Computed values

* zinc-blende InP [F4̄3m, #216], platinum in an interstitial position, neutral charge state: DFT-PBEsol (remark: from a small supercell, whose images affect the defect strongly) distance between Pt and its 2 nearest P neighbours 2.41 Å, 3rd shortest Pt–P interatomic distance 2.51 Å, shortest Pt–In interatomic distance 2.65 Å, d(Pt–In) for the 2nd–3rd nearest In atoms 2.72 Å